Computed values

Task: estimate the HSE06 hybrid DFT result for Al2SeS in Cmmm, orthorhombic (superlattice with a 3 + 3 repeat).
Answer: average nearest-neighbor distance around Se (CN = 5) 2.659 Å

Task: estimate the HSE06 hybrid DFT result for SrAgBiSe3 in P21/m, monoclinic.
Answer: average nearest-neighbor distance around Se (CN = 5) 2.990 Å

Task: estimate the HSE06 hybrid DFT result for Sr2Ag2Bi2Se3S3 in Pm, monoclinic (superlattice with a 1 + 1 repeat).
Answer: average nearest-neighbor distance around Se (CN = 5) 2.963 Å and average nearest-neighbor distance around S (CN = 5) 2.908 Å